Within r²SCAN, BaIr4Ge6 (I-42m) is found to have an electronic density of states near the Fermi level (within about 0.4 eV) of 0.218 states/eV per atom.

A neutral Au-on-Pd antisite defect in ScPdAuZn (F-43m) (supercell size: 32 atoms) was studied in r2SCAN+SOC, where its electronic density of states near the Fermi level (within about 0.4 eV) equals 0.446 states/eV per atom.

A neutral Te vacancy (next to 6 Y) in CaY2Te3 (P-3m1) (24-atom cell) was studied in HSE, where its electronic density of states near the Fermi level (within about 0.4 eV) equals 0.433 states/eV per atom.

A neutral Sr vacancy in SrRh2P2 (I4/mmm) (25-atom cell) was studied in GGA-PBEsol, where its electronic density of states near the Fermi level (within about 0.4 eV) equals 0.580 states/eV per atom.

Pd substituting for Cu in Hf4CuP (P4/mcc) (1 of 4 replaced) was studied in LDA, where its electronic density of states near the Fermi level (within about 0.4 eV) equals 0.813 states/eV per atom.

Within vdW-DF3-opt2, Ta3Nb4C2N5 (P3m1) is found to have an electronic density of states near the Fermi level (within about 0.4 eV) of 0.374 states/eV per atom.

Cd substituting for Cu in CoAu2CuSn4 (P2/m) (1 of 4 replaced) was studied in r²SCAN, where its electronic density of states near the Fermi level (within about 0.4 eV) equals 0.470 states/eV per atom.

A neutral Ta-site vacancy (site 1 of 2) in Ta2NbWC2 (P3m1) (supercell size: 24 atoms) was studied in HISS, where its electronic density of states near the Fermi level (within about 0.4 eV) equals 0.254 states/eV per atom.

Within GGA-PBEsol, Nb2W2CN3 (P3m1) is found to have an electronic density of states near the Fermi level (within about 0.4 eV) of 0.268 states/eV per atom.

A neutral N vacancy (site 2 of 3) in Hf5TiN5 (C2/m) (33-atom cell) was studied in GGA-PBEsol, where its electronic density of states near the Fermi level (within about 0.4 eV) equals 0.393 states/eV per atom.

Zn substituting for Al (4-fold site) in BaPt2Al2 (Cmme) (1 of 12 replaced) was studied in GGA-PBEsol, where its electronic density of states near the Fermi level (within about 0.4 eV) equals 0.548 states/eV per atom.

Within vdW-DF-cx, CaPtAl2 (R3m) is found to have an electronic density of states near the Fermi level (within about 0.4 eV) of 0.409 states/eV per atom.